amorphous indium-gallium oxide (1:2 In:Ga), O atom (bonded to 1 In and 2 Ga; 3.48 Å from the defect) at an O vacancy (charge +2; the missing O was bonded to 2 In and 1 Ga; nearest metals Ga at 2.0 Å, In at 2.1 Å, In at 2.5 Å, In at 3.0 Å and In at 3.2 Å); r2SCAN (remark: not checked against measurements; a learned potential made the glass; without the cell's charged background, about 0.2 eV higher per unit of positive charge; with the core hole its sign may differ); initial-state O 1s core-level binding energy shift relative to the O average in the defect-free film: 0.89 eV; initial-state chemical shift of the O 1s XPS binding energy from the same atom's defect-free value: 0.19 eV
NiCl on H-precovered (11.5 nm⁻²) Ni-terminated δ-Ni2Si(100), b<a<c, periodic surface cell of 1.05 square nanometres; rev-vdW-DF2; d_min(Ni–Si), adsorbate Ni to surface Si: 2.27 Å; d_min(Ni_ads-Ni_surf): 2.52 Å; d_min(Cl–Ni), adsorbate Cl to surface Ni: 2.45 Å; nickel–chlorine bond length in the adsorbate: 2.32 Å